Calculated properties

| Crystal | Case | Theory | Remark | Result |
|---|---|---|---|---|
| amorphous In-Ga-Zn oxide (In:Ga:Zn = 4:2:3) | O atom (bonded to 1 In and 3 Zn; 3.72 Å from the defect) at interstitial H (charge -1; as H on metal; nearest metals In at 1.8 Å, Zn at 2.3 Å, In at 2.8 Å, Zn at 3.0 Å and Zn at 3.1 Å) | HSE06 on r²SCAN geometries | such values missed their lab check; a learned potential made the glass; usually not the lowest form at this charge | quadrupole coupling C_Q of ¹⁷O -3.53 MHz |
| amorphous InGaZnO4 of low density (5.24 g/cm³) | Zn atom (with a share of the trapped electrons; neighbours O at 1.89 and 1.95 Å; nearest metal Zn at 2.56 Å; 1.77 Å from the defect) at an O vacancy holding one H (charge -1; as H on metal; the missing O was bonded to 1 In and 2 Zn; nearest metals In at 1.7 Å, Zn at 1.8 Å, Zn at 1.9 Å, Zn at 2.5 Å and Zn at 3.2 Å) | r²SCAN ΔSCF | not checked against measurements; a learned potential made the glass; metals trap two of the electrons, and in HSE06 such forms are almost never as stable as charge +1; without the cell's charged background, about 0.2 eV higher per unit of positive charge | core-level Zn 2p binding-energy shift (relative to its element's mean in the defect-free film) 0.15 eV |
| gaseous ScH(vinyl)2 | name: hydridodivinylscandium | r²SCAN-D4//ωB97X-D3(BJ) | not checked against measurements | vertical ionization energy 8.65 eV; adiabatic ionization energy (the cation is rearranged) 5.64 eV; vertical electron affinity 0.33 eV; adiabatic electron affinity (the anion is rearranged) 0.45 eV; anion vertical detachment energy (the anion is rearranged) 0.85 eV |
| (111)-oriented bixbyite In2O3 with 3.4 oxygen atoms per nm² of its clean surface exchanged for bromine at 2 Br per O | in-plane supercell area: 1.78 nm2 | HSE06//r²SCAN+rVV10 | a rebuilt layer, which a real surface needn't reach | shift of the vacuum level from the unmodified surface (against the potential deep in the slab) 1.18 eV |